crystal & space group & theory & result \\
\hline
monoclinic FeNi$_{3}$Pd$_{6}$ & P2$_{1}$/m, monoclinic & r2SCAN & average Bader volume of Fe 10.7 Å³; average Bader volume of Ni 11.1 Å³; average Bader volume of Pd 15.3 Å³ \\
tetragonal Ni$_{2}$InAl & P4/mmm, tetragonal & r2SCAN & average Bader volume of Ni 15.7 Å³; average Bader volume of In 16.3 Å³; average Bader volume of Al 6.0 Å³ \\
monoclinic Na$_{3}$In(PO$_{4}$)$_{2}$ & P2$_{1}$/c, monoclinic & r2SCAN & average Bader volume of Na 8.3 Å³; average Bader volume of In 11.5 Å³; average Bader volume of P 2.8 Å³; average Bader volume of O 15.5 Å³ \\
Rb4CuPu3O12 & P1 & r²SCAN+U & average Bader volume of Rb 23.0 Å³; average Bader volume of Cu 16.2 Å³; average Bader volume of Pu 13.8 Å³; average Bader volume of O 14.9 Å³ \\
hexagonal LaNiRh & P$\bar{6}$m2, hexagonal & r2SCAN & average Bader volume of La 21.2 Å³; average Bader volume of Ni 16.9 Å³; average Bader volume of Rh 22.6 Å³ \\
Ba5Ho8Mn4O21 & I4/m & r²SCAN+U & average Bader volume of Ba 23.3 Å³; average Bader volume of Ho 12.8 Å³; average Bader volume of Mn 10.1 Å³; average Bader volume of O 13.6 Å³ \\
orthorhombic Na$_{2}$AuAs & Cmcm, orthorhombic & r2SCAN & average Bader volume of Na 10.1 Å³; average Bader volume of Au 31.6 Å³; average Bader volume of As 37.8 Å³ \\
Y2RuIn & P4/mmm & r2SCAN & average Bader volume of Y 16.2 Å³; average Bader volume of Ru 28.1 Å³; average Bader volume of In 32.3 Å³ \\
orthorhombic Cs$_{2}$RbGaSb$_{2}$ & Ibam, orthorhombic & r²SCAN+rVV10 & average Bader volume of Cs 44.4 Å³; average Bader volume of Rb 30.0 Å³; average Bader volume of Ga 20.5 Å³; average Bader volume of Sb 54.1 Å³ \\
monoclinic C$_{6}$H$_{8}$N$_{2}$O$_{3}$S & P2$_{1}$/c, monoclinic & r²SCAN+rVV10 & average Bader volume of C 10.1 Å³; average Bader volume of H 4.0 Å³; average Bader volume of O 17.4 Å³; average Bader volume of N 14.6 Å³; average Bader volume of S 5.1 Å³ \\
cubic Fe$_{2}$Pt & Fd$\bar{3}$m, cubic & r2SCAN & average Bader volume of Fe 10.2 Å³; average Bader volume of Pt 18.4 Å³ \\
CoNiZnSn & F-43m & r2SCAN & average Bader volume of Co 12.7 Å³; average Bader volume of Ni 13.0 Å³; average Bader volume of Zn 11.8 Å³; average Bader volume of Sn 16.7 Å³ \\
cubic CoRuGaGe & F$\bar{4}$3m, cubic & r2SCAN & average Bader volume of Co 11.4 Å³; average Bader volume of Ru 16.0 Å³; average Bader volume of Ga 11.0 Å³; average Bader volume of Ge 12.8 Å³ \\
tetragonal Pt$_{4}$Cu$_{4}$Au$_{5}$ & I4/m, tetragonal & r2SCAN & average Bader volume of Pt 16.9 Å³; average Bader volume of Cu 10.8 Å³; average Bader volume of Au 17.0 Å³ \\
tetragonal MnAu$_{4}$Sn & P4/mmm, tetragonal & r2SCAN & average Bader volume of Mn 11.6 Å³; average Bader volume of Au 20.4 Å³; average Bader volume of Sn 17.4 Å³ \\
CrB2O6 & Ibam & r2SCAN & average Bader volume of Cr 6.9 Å³; average Bader volume of B 1.2 Å³; average Bader volume of O 14.3 Å³ \\
orthorhombic K$_{3}$WF$_{8}$ & Cmc2$_{1}$, orthorhombic & r²SCAN+U & average Bader volume of K 18.7 Å³; average Bader volume of W 9.3 Å³; average Bader volume of F 14.7 Å³ \\
Li3CaMnN3 & R-3 & r2SCAN & average Bader volume of Li 3.0 Å³; average Bader volume of Ca 12.4 Å³; average Bader volume of Mn 10.1 Å³; average Bader volume of N 18.2 Å³ \\
HfVGa & I4/mmm & r2SCAN & average Bader volume of Hf 16.1 Å³; average Bader volume of V 13.7 Å³; average Bader volume of Ga 21.4 Å³ \\
monoclinic Fe$_{4}$Co$_{3}$ & C2/m, monoclinic & r2SCAN & average Bader volume of Fe 11.2 Å³; average Bader volume of Co 11.8 Å³ \\
monoclinic Ge$_{2}$BrCl$_{3}$ & C2/m, monoclinic & r²SCAN+rVV10 & average Bader volume of Ge 19.2 Å³; average Bader volume of Br 36.6 Å³; average Bader volume of Cl 29.8 Å³ \\
tetragonal RuCuZn & P4/nmm, tetragonal & r2SCAN & average Bader volume of Ru 14.5 Å³; average Bader volume of Cu 12.2 Å³; average Bader volume of Zn 11.8 Å³ \\
rhombohedral Na$_{6}$UO$_{6}$ & R$\bar{3}$, rhombohedral & r2SCAN & average Bader volume of Na 8.8 Å³; average Bader volume of U 14.4 Å³; average Bader volume of O 18.3 Å³ \\
rhombohedral La$_{2}$Rh$_{3}$Cu & R$\bar{3}$m, rhombohedral & r2SCAN & average Bader volume of La 19.7 Å³; average Bader volume of Rh 19.0 Å³; average Bader volume of Cu 13.7 Å³ \\
orthorhombic Y$_{2}$NiAg$_{3}$ & Pmm2, orthorhombic & r2SCAN & average Bader volume of Y 16.4 Å³; average Bader volume of Ni 19.6 Å³; average Bader volume of Ag 24.4 Å³ \\
KLiB2Br8 & R-3 & r²SCAN+rVV10 & average Bader volume of K 22.7 Å³; average Bader volume of Li 4.1 Å³; average Bader volume of B 4.5 Å³; average Bader volume of Br 34.5 Å³ \\
NbV3Ga2 & C2/m & r2SCAN & average Bader volume of Nb 16.4 Å³; average Bader volume of V 12.4 Å³; average Bader volume of Ga 16.9 Å³ \\
tetragonal La$_{2}$Pd$_{4}$SbAs$_{3}$ & P$\bar{4}$m2, tetragonal & r2SCAN & average Bader volume of La 22.2 Å³; average Bader volume of Pd 19.4 Å³; average Bader volume of Sb 22.4 Å³; average Bader volume of As 20.3 Å³ \\
tetragonal YPdIn$_{5}$ & P4/mmm, tetragonal & r2SCAN & average Bader volume of Y 17.0 Å³; average Bader volume of Pd 21.4 Å³; average Bader volume of In 25.0 Å³ \\
C17H15ClO5 & P-1 & r²SCAN+rVV10 & average Bader volume of C 9.5 Å³; average Bader volume of H 6.1 Å³; average Bader volume of O 15.6 Å³; average Bader volume of Cl 28.0 Å³ \\
KSbBr2F4 & P42/m & r2SCAN & average Bader volume of K 21.2 Å³; average Bader volume of Sb 10.1 Å³; average Bader volume of Br 40.7 Å³; average Bader volume of F 17.4 Å³ \\
rhombohedral CaLa$_{4}$Y$_{3}$S$_{8}$ & R$\bar{3}$m, rhombohedral & r2SCAN & average Bader volume of Ca 12.9 Å³; average Bader volume of La 22.9 Å³; average Bader volume of Y 15.4 Å³; average Bader volume of S 28.0 Å³ \\